First-principles data

| Formula | Space group | Method | Remark | Magnetic moment [μB/atom] |
|---|---|---|---|---|
| ErMo3 | Fm-3m | r2SCAN | 4f moments left out | 0.00 |